Al2Ca5Si2N8 [Pbcn, #60]; r2SCAN shifted to the HSE06 gap; refractive index along the a axis at 589 nm: 2.17; refractive index n along [010] at λ = 589 nm: 2.21; refractive index n in the crystallographic c direction at λ = 589 nm: 2.17